Ti3N2H (space group P-3m1)
functional: r2SCAN
resistivity ρ at 300 K: 73 μΩ cm

potassium sodium sulfide (KNa2S) (space group P-3m1)
functional: PBEsol
resistivity ρ at 300 K: 17 μΩ cm